First-principles data

* Si(100)-(2×1):Cl with one Cl per dimer atom, reaction SiH3Me → SiH2Me* + H* (opening one of the surface's Si-Si bonds; SiH3Me = methylsilane), simulation cell cross-section 1.18 nm²: ωB97M-V//r2SCAN+rVV10 (remark: not checked against measurements) reaction energy (from the separated reactants to the adsorbed products) 0.62 eV
* the reaction SiH3OC(CH3)(CHC(CH3)(O))* → acac* + SiH3* on Co/Si-terminated CoSi2(110), acac: acetylacetonate: r2SCAN+rVV10//rev-vdW-DF2 (remark: not checked against measurements; a lower, chelated state may have been missed) reaction energy (each species adsorbed separately) -1.04 eV